Calculated properties

With DFT (r2SCAN), we obtain for Al3In2P4Sb (No. 8) a formation energy per atom of -0.49 eV atom⁻¹. With DFT (r2SCAN), we obtain for In3Cu4 (No. 139) a mean atomic volume of 16.4 Å3/atom.